First-principles data

At the MACE-MPA-0+D3(BJ) (machine-learned potential) level, Mg2Zn3STe4 in R3m shows a volume per atom of 28 Å³ per atom.

At the SevenNet-l3i5+D3(BJ) (machine-learned potential) level, Ba2OsBiO6 in R-3 (remark: not the ground state) shows a volume per atom of 16 Å³ per atom.